Simulation summary

crystal & space group & case & method & remark & result \\
\hline
cubic cadmium sulfide & F$\bar{4}$3m & +1.5% axial strain in the [111] direction & PBEsol & - & total energy per atom referenced to zero strain 1.187 meV per atom; uniaxial normal stress (compression negative) 1.051 GPa \\
Ta2FeCoPt4 & Cmmm & on the lattice of Ta2FeCoNi4 & r2SCAN & - & computed band gap E$_{g}$ 0.00 eV \\
NbRuCo$_{2}$ & P4/mmm & - & PET-MAD-S 1.6 (machine-learned potential) & - & lowest ω$_{opt}$(Γ) (< 0 if imaginary) 147.4 cm^-1 \\
CaSe$_{2}$ & C2/c & - & HSE06 & - & atomic volume 26.0 Å³ per atom \\
In2Ga2S3Se & Cm & - & HSE12s & - & computed min. direct gap 1.891 eV \\
Mg$_{2}$Zn$_{3}$O$_{5}$ & Cm & - & PBEsol & - & polycrystalline shear modulus in the Voigt-Reuss-Hill approximation 41.57 GPa; VRH-averaged elastic modulus E 113.0 GPa; Poisson's ratio (Hill) 0.359; longitudinal wave velocity of the polycrystalline aggregate 6.438 km s⁻¹; shear sound speed (polycrystalline) 3.018 km s⁻¹ \\
In$_{2}$PbI$_{6}$ & R3 & - & PBEsol & doubtful & hole effective mass (harmonic mean over directions) 2.161 m_0 \\
Ag2In2Sb & P-3m1 & - & BEEF-vdW & doubtful: it relaxed to a cell whose proportions differ from the given one's by over 8% & computed band gap E$_{g}$ 0.00 eV \\
LiCaN & P42/mmc & - & HLE16 & - & electron band mass 0.41 m_0 \\
NaAlSbH & P63mc & - & r2SCAN+D3(BJ) & - & E$_{form}$ -0.37 eV/atom \\
SrMg2La & P4/mmm & - & HSE06 & doubtful & mean Fermi velocity ⟨v$_{F}$⟩ 3.348 10⁵ m/s \\
Co$_{2}$RhNi$_{3}$Mg$_{6}$ & Immm & (001) in-plane biaxial strain of +2% & PBEsol & - & computed band gap E$_{g}$ 0.00 eV \\
LiO2Cl & C2/c & - & PBEsol & - & hole effective mass (harmonic mean over directions) 2.636 m_0; polycrystalline shear modulus in the Voigt-Reuss-Hill approximation 13.40 GPa; VRH-averaged elastic modulus E 35.36 GPa; Poisson's ratio (Hill) 0.319; longitudinal wave velocity of the polycrystalline aggregate 4.423 km s⁻¹ \\
Pd$_{6}$Pt$_{2}$Ag & Immm & - & PBEsol & - & atomic volume 14.8 Å³ per atom \\
Al5AsSb4 & R3m & - & LDA & - & E$_{form}$ -0.24 eV/atom \\
MgPbHg$_{2}$S$_{4}$ & Cm & lattice fixed to that of MgCdHg$_{2}$S$_{4}$ & HISS & - & computed min. direct gap 2.323 eV \\